Computed values

We ran PET-OMat-S (machine-learned potential) on SrNiCu₂ (R3m) and found that its bulk elastic modulus is 60 GPa.
We ran HSE06 on ScZrAl (I4mm) and found that its bulk elastic modulus is 88 GPa.
When LaPtZn₂ (R3m) is calculated with PBEsol, the bulk elastic modulus is 86 GPa.
We ran PET-MAD-S 1.6+D3(BJ) (machine-learned potential) on Ga₃Al₄Sb₇ (R3m) and found that its bulk elastic modulus is 52 GPa.
We ran SevenNet-0 (machine-learned potential) on V₃Cu₂ (I4/mmm) and found that its bulk elastic modulus is 228 GPa.
When Zn₂PbSiSbP₃ (P1) is calculated with PBEsol, the bulk elastic modulus is 67 GPa.
When LiZnAsO4 (I-4) is calculated with PBEsol, the bulk elastic modulus is 58 GPa.
We ran SOGGA on LiAg₃Sr₄As₄ (I4̄2m) and found that its bulk elastic modulus is 53 GPa.
We ran r2SCAN on HgAlGaSe₂ (C2/m) and found that its bulk elastic modulus is 20 GPa.
When Ti3VO6 (R3) is calculated with PBEsol, the bulk elastic modulus is 230 GPa.
We ran PBEsol on NaCaMgInBr₆ (R3) and found that its bulk elastic modulus is 25 GPa.
When Tl₂MoO₂S₂ (C2/c) is calculated with PBEsol, the bulk elastic modulus is 17 GPa.